* Mg2YCu2 (No. 139): SevenNet-0 (machine-learned potential) single-crystal elastic constant C44 14.58 GPa, Voigt-Reuss-Hill Poisson ratio ν_VRH 0.428
* Pb3Cd2S2Se3 (No. 160): PET-OMat-S (machine-learned potential) single-crystal elastic constant C44 23.44 GPa, Voigt-Reuss-Hill Poisson ratio ν_VRH 0.336, polycrystalline longitudinal sound velocity 3.347 km/s, speed of sound (shear waves, polycrystal) 1.663 km/s, Debye temperature from elastic constants 187.0 K
* Ti3TaCN3 (P4/mmm): SevenNet-l3i5 (machine-learned potential) single-crystal elastic constant C44 112.4 GPa, Voigt-Reuss-Hill Poisson ratio ν_VRH 0.284, polycrystalline longitudinal sound velocity 7.617 km/s, speed of sound (shear waves, polycrystal) 4.184 km/s, Debye temperature from elastic constants 643.0 K
* Ca2AuGa (No. 225): HSE single-crystal elastic constant C44 36.36 GPa, Voigt-Reuss-Hill Poisson ratio ν_VRH 0.281, polycrystalline longitudinal sound velocity 3.571 km/s, speed of sound (shear waves, polycrystal) 1.973 km/s, Debye temperature from elastic constants 225.2 K